First-principles data

compound; case; method; remark; result
the gas-phase ligand exchange InF3 + SiH3N(CH3)2 → In(N(CH3)2)F2 + SiH3F; -; PBE0-D3(BJ) on a saddle from the learned potential OrbMol-v2; "not checked against measurements; DFT didn't confirm this saddle"; electronic energy of the singlet transition state relative to the separated reactants -93.9 kJ mol⁻¹
tetragonal (P42/nmc) ZrO₂:Ga,F with Ga at a cation-site fraction of 6.25% and F at an anion-site fraction of 3.12%; zero stress, one Zr₃₀Ga₂O₆₂F₂ special quasirandom structure (SQS); r2SCAN+rVV10; not checked against measurements; "min(a_pc, b_pc, c_pc) 5.076 Å; intermediate pseudocubic lattice constant 5.077 Å; maximum pseudocubic lattice parameter 5.220 Å"